Computed values

According to r²SCAN+rVV10, a 6-atom Ru cluster on α-cristobalite SiO2(101) with 2.4 OSiMe3 and 2.4 OH per nm² (lowest form found, unreacted with the surface) (remark: this method missed its lab check; may include a change of the surface itself; an atom lies within the surface) has a formation energy per metal atom (reference: bulk metal) of 3.07 eV and an E_b/n relative to isolated gas-phase atoms (positive = bound) of 3.60 eV.
According to DD-PBE0 on HSE06 geometries, a manganese atom occupying a zirconium lattice site in baddeleyite (zirconium(IV) oxide) (charge 0, spin 3/2, about C1 symmetry, nucleus: O with 1 Mn at 1.85 Å and 2 Zr at 2.10 Å, 1.85 Å from the atom with the most spin) has an a_iso(¹⁷O) of 0.37 MHz, an A_dip(¹⁷O) (A∥ = A_iso + 2A_dip) of 5.72 MHz, a ¹⁷O nuclear quadrupole coupling e²Qq/h of -5.25 MHz and a spin-up minus spin-down electron count in the atom's Voronoi cell of -0.035 electrons.
According to hybrid DFT (HSE06), a defect pair of a boron atom occupying a gallium lattice site and an iron atom occupying a gallium lattice site in wurtzite gallium mononitride (No. 186) (net spin 4 μB at charge +1 and 5 μB at charge 0) (remark: may be a broken-symmetry spin state; from an extrapolated curve; such barriers missed their lab check, and real ones can be far lower) has a Marcus electron-capture barrier, q = +1 of 1.00 eV, a classical activation energy for hole capture at charge 0, from the CC diagram of 0.25 eV and a Marcus barrier for hole capture in charge state 0 of 0.14 eV.
At the hybrid DFT (HSE06) level, Ca on Hf's site next to Zr on Hf's site in monoclinic HfO2 (P21/c) (charge -1, spin 1/2, about C1 symmetry, nucleus: O with 1 O at 2.13 Å and 4 Hf at 2.21 to 2.34 Å, 2.13 Å from the atom with the most spin) (remark: this charge is never the stable one) shows a spin-up minus spin-down p occupation in the atom's PAW sphere of 0.299 electrons.
At the hybrid DFT (HSE06) level, W-on-Ga substitutional defect near the amorphous HfO2/amorphous InGaZnO4 heterointerface (1.4 Å into the amorphous InGaZnO4 from interface 1) (remark: one site in one model; one charge is only metastable; the glass itself may hold the carrier) shows an E(+1/0) − E_V, with E_V of amorphous InGaZnO4 of 3.60 eV.
At the DFT (r2SCAN) level, an unsupported nanowire of diameter 0.73 nm with its axis along [100], made of palladium monosilicide (No. 62) (16 atoms per repeat, as Pd8Si8, 300 K, current along the wire) (remark: not checked against measurements; partly reconstructed from the ideal cut) shows a G_ball (ΔE_F = -0.2 eV) of 3.05 G₀, a G_ball (ΔE_F = -0.1 eV) of 3.02 G₀, a G_ball (ΔE_F = +0.1 eV) of 3.31 G₀ and a G_ball (ΔE_F = +0.2 eV) of 2.08 G₀.
According to HSE06 on r²SCAN geometries, an In atom (bonded to 5 O; 2.85 Å from the defect) at an O vacancy holding one H (charge -1; as H on metal; the missing O was bonded to 3 In; nearest metals In at 1.7 Å, In at 2.0 Å, In at 2.3 Å, In at 2.9 Å and Zn at 3.4 Å) in amorphous indium-zinc oxide (5:1 In:Zn) (remark: such values missed their lab check, which had only other elements; a learned potential made the glass; the structure isn't a minimum in HSE06; it may ionize in a larger cell; metals trap two of the electrons, and in HSE06 such forms are almost never as stable as charge +1) has an indium-115 quadrupolar coupling C_Q of -175 MHz.
At the r²SCAN+rVV10 on rescaled rev-vdW-DF2 geometries level, one substitutional tin atom on the molybdenum sublattice 4.6 Å below the hexagonal MoSi2(10-11) surface terminated by silicon (remark: the same calculation in rev-vdW-DF2 missed its lab check on pure metals) shows an impurity formation energy E_form for Sn in place of Mo, relative to the elemental solids α-Sn and Mo of 5.60 eV.
At the hybrid DFT (HSE06) level, a manganese atom occupying a zinc lattice site in wurtzite zinc monoxide (No. 186) (neutral, 5 unpaired electrons) shows a Mn self-force constant along the softest principal axis of 10.2 eV/Å², a Mn self-force constant in the principal direction of intermediate stiffness of 11.4 eV/Å² and an on-site force constant of Mn along the stiffest direction of 11.4 eV/Å².
According to optB88-vdW//rev-vdW-DF2, the elementary step SiH3Cl* → SiH2Cl* + H* on the Co/Si-terminated CoSi(100) surface precovered by 2.6 acac nm⁻² (1.56 nm² cell, acac: acetylacetonate) (remark: not checked against measurements) has a surface reaction energy ΔE, each adsorbate in its own cell of -0.32 eV.
According to harmonic transition-state theory on rev-vdW-DF2, the reaction TiCpCl3* + SiCl3* → TiCpCl2* + SiCl4* on Si/Ti-terminated C54-TiSi2(131) (axes a < b < c) (remark: this method missed its lab check on barriers; only an estimate, as no saddle converged) has a log10(k_f/s⁻¹) at 200 °C, per site at unit coverages of 1.5, a log10(k_f/s⁻¹) at 300 °C, per site at unit coverages of 3.6, a log10(k_f/s⁻¹) at 400 °C, per site at unit coverages of 5.0 and a log10 k_b (s⁻¹ per site, unit coverages) at 300 °C of 13.1.
According to ωB97X-D3(BJ), the W(CH3)Br4···Al(CH3)2Br product complex formed by gas-phase ligand exchange between WBr5 and Al(CH3)3 (doublet) has a r(W–Br) of the scissile bond of 2.68 Å, a W-Br MBO (bond broken on reaction) of 0.58, a r(Al–C) of the scissile bond of 3.68 Å, an Al-C MBO (bond broken on reaction) of 0.00, a W-C internuclear distance for the bond formed in going from reactants to products of 2.13 Å and a Mayer bond order of the new W–C bond made by the reaction of 1.13.
According to LAK on r²SCAN geometries, an O atom (bonded to 1 In and 3 Zn; 3.21 Å from the defect) at an O vacancy with one H 4.0 Å away (charge -1; as H on metal; the missing O was bonded to 2 In and 1 Ga; the metals nearest to the vacant site are Zn at 1.7 Å, In at 2.0 Å, In at 2.5 Å, Zn at 3.0 Å and Ga at 3.5 Å) in amorphous InGaZnO4 (cooled at 270 K/ps) (remark: such values missed their lab check; a learned potential made the glass; it may ionize in a larger cell; metals trap two of the electrons, and in HSE06 such forms are almost never as stable as charge +1; the sign means little, as η is near 1) has a ¹⁷O NMR quadrupolar coupling parameter C_Q of 2.10 MHz.
According to DFT (r2SCAN), yttrium sesquioxide (No. 206) (bixbyite-type structure, in shear on (011) along [100], other stresses relaxed) has an ε_⊥ (normal to the slip plane) at shear strain γ = 21% of -0.4 %, an ε_⊥ (normal to the slip plane) at shear strain γ = 22.8% of -0.2 % and an ε_⊥ (normal to the slip plane) at shear strain γ = 24.5% of -0.1 %.
At the optB88-vdW//rev-vdW-DF2 level, the reaction Rh(EtCp)(cod)* → Rh(EtCp)* + cod* on Rh(211) precovered with 7.9 NH per nm² (1.78 nm² cell, cod: 1,5-cyclooctadiene) (remark: the same calculation in rev-vdW-DF2 missed its lab check on clean surfaces' barriers; the clean surface was searched harder than the layer; DFT didn't follow the whole path; it binds differently on the clean surface; the clean surface's value is doubtful) shows a transition-state energy relative to that on the clean surface, both referenced to the gas phase of 3.28 eV.
According to hybrid DFT (HSE06), a defect pair of a lanthanum atom occupying a zirconium lattice site and a vacancy on the oxygen sublattice in hafnium zirconate (No. 7) (polar orthorhombic phase, Hf and Zr in alternate (001) planes, charge 0, spin 1/2, on the O site with 1 Hf and 2 Zr at a mean 2.11 Å, about C1 symmetry, nucleus: O with 2 Zr at 2.13 to 2.27 Å and 2 Hf at 2.14 to 2.17 Å, 2.17 Å from the atom with the most spin) has an a_iso(¹⁷O) of -9.64 MHz, an A_dip(¹⁷O) (A∥ = A_iso + 2A_dip) of -1.06 MHz, a ¹⁷O nuclear quadrupole coupling e²Qq/h of -1.49 MHz, an asymmetry parameter η of 0.20, a spin-up minus spin-down electron count in the atom's Voronoi cell of 0.008 electrons and an atomic s spin population ρ_s (PAW sphere) of 0.001 electrons.